Computed values

Q: What does r²SCAN+rVV10 give for orthorhombic Cs₂Cu₂HfTe₄ (C222)?
A: The shear modulus G is 17 GPa and the tensile modulus is 42 GPa.

Task: estimate the r²SCAN result for SrLaBiCl2 (P3m1).
Answer: shear modulus G 21 GPa and tensile modulus 53 GPa

Q: What does r²SCAN+U give for FeAl3O6 (Cm)?
A: The shear modulus G is 97.9 GPa and the tensile modulus is 251 GPa.

Task: estimate the r²SCAN result for cubic MgIr (Pm3̄m).
Answer: shear modulus G 69 GPa and tensile modulus 180 GPa

Task: estimate the r²SCAN result for MnPd2Zn (P4/mmm).
Answer: shear modulus G 66 GPa and tensile modulus 173 GPa

Task: estimate the r²SCAN result for Cu2S (P43212).
Answer: shear modulus G 32 GPa and tensile modulus 88 GPa

Task: estimate the r²SCAN result for ScBeP (I41md).
Answer: shear modulus G 103 GPa and tensile modulus 242 GPa

Task: estimate the GGA-PBE result for hexagonal Hf₂W₂C₃N (P6₃/mmc).
Answer: shear modulus G 191 GPa and tensile modulus 474 GPa

Task: estimate the GGA-PBE result for orthorhombic TbAgZn (Pnma).
Answer: shear modulus G 17.5 GPa and tensile modulus 48 GPa

Task: estimate the r²SCAN result for rock-salt ScSb (spin-restricted).
Answer: shear modulus G 41 GPa and tensile modulus 103 GPa

Q: What does r²SCAN+U give for NiTiCl6 (R-3)?
A: The shear modulus G is 28 GPa and the tensile modulus is 66.4 GPa.

Task: estimate the r²SCAN result for CrB-type LuGa.
Answer: shear modulus G 54 GPa and tensile modulus 132 GPa

Task: estimate the r²SCAN+rVV10 result for monoclinic Mg₂CdAs₂ (Cm).
Answer: shear modulus G 16 GPa and tensile modulus 45 GPa

Task: estimate the r²SCAN+rVV10 result for orthorhombic NaInTe₂ (Ibam).
Answer: shear modulus G 8.8 GPa and tensile modulus 23.4 GPa

Task: estimate the r²SCAN result for hexagonal LuTiVB₆ (P6/mmm).
Answer: shear modulus G 241.7 GPa and tensile modulus 543 GPa

Q: What does r²SCAN give for SrCu2SnSe4 (Ama2)?
A: The shear modulus G is 22 GPa and the tensile modulus is 57 GPa.